Calculated properties

According to binary-encounter-Bethe (BEB) theory on G0W0 levels//ωB97X-D3(BJ), gaseous GaF3(PMe3) (name: trifluoro(trimethylphosphine)gallium) (remark: not checked against measurements) has an electron energy at the peak of the ionization cross section of 89 eV. According to binary-encounter-Bethe (BEB) theory on G0W0 levels//ωB97X-D3(BJ), gaseous MgCp(tBu) (name: (tert-butyl)(cyclopentadienyl)magnesium) (remark: not checked against measurements) has an electron energy at the peak of the ionization cross section of 68 eV. According to binary-encounter-Bethe (BEB) theory on G0W0 levels//ωB97X-D3(BJ), gaseous InMe2(NHMe) (name: dimethyl(methylamido)indium) (remark: not checked against measurements) has an electron energy at the peak of the ionization cross section of 73 eV. At the binary-encounter-Bethe (BEB) theory on G0W0 levels//ωB97X-D3(BJ) level, gaseous ZnEt(SMe) (name: ethyl(methanethiolato)zinc) (remark: not checked against measurements) shows an electron energy at the peak of the ionization cross section of 71 eV. According to binary-encounter-Bethe (BEB) theory on G0W0 levels//ωB97X-D3(BJ), gaseous GeF2Cl (name: chlorodifluorogermyl radical) (remark: not checked against measurements) has an electron energy at the peak of the ionization cross section of 87 eV. According to binary-encounter-Bethe (BEB) theory on G0W0 levels//ωB97X-D3(BJ), gaseous AlCl(OtBu) (name: (tert-butoxo)chloroaluminium) (remark: not checked against measurements) has an electron energy at the peak of the ionization cross section of 72 eV. According to binary-encounter-Bethe (BEB) theory on G0W0 levels//ωB97X-D3(BJ), gaseous 2-C4F8 (name: (E)-octafluoro-2-butene) (remark: not checked against measurements) has an electron energy at the peak of the ionization cross section of 117 eV. At the binary-encounter-Bethe (BEB) theory on G0W0 levels//ωB97X-D3(BJ) level, gaseous TeCl(NCO) (name: chloro(isocyanato)tellurium) (remark: not checked against measurements) shows an electron energy at the peak of the ionization cross section of 72 eV. At the binary-encounter-Bethe (BEB) theory on G0W0 levels//ωB97X-D3(BJ) level, gaseous BOI (name: iodooxoboron) (remark: not checked against measurements) shows an electron energy at the peak of the ionization cross section of 70 eV. According to binary-encounter-Bethe (BEB) theory on G0W0 levels//ωB97X-D3(BJ), gaseous Te(NH2)(NHtBu) (name: amido(tert-butylamido)tellurium) (remark: not checked against measurements) has an electron energy at the peak of the ionization cross section of 68 eV. At the binary-encounter-Bethe (BEB) theory on G0W0 levels//ωB97X-D3(BJ) level, gaseous SiF2(OtBu) (name: (tert-butoxo)difluorosilicon) (remark: not checked against measurements) shows an electron energy at the peak of the ionization cross section of 86 eV. According to binary-encounter-Bethe (BEB) theory on G0W0 levels//ωB97X-D3(BJ), gaseous SnH(NH2)3 (name: triamidohydridotin) (remark: not checked against measurements) has an electron energy at the peak of the ionization cross section of 71 eV.